compound  system  functional  remark  quadrupole coupling C_Q of ¹⁷O [MHz]
amorphous InGaZnO4 cooled from the melt at 3 K/ps  O atom (bonded to 2 In and 2 Ga; to 2 In and 1 Ga without the defect; 3.41 Å from the defect) at an O vacancy holding one H (charge +1; as H on metal; the missing O was bonded to 2 Ga and 1 Zn; nearest metals Ga at 1.8 Å, Ga at 2.0 Å, Zn at 2.7 Å, Zn at 2.9 Å and Zn at 3.2 Å)  HSE06 on r2SCAN geometries  such values missed their lab check; a learned potential made the glass  -2.37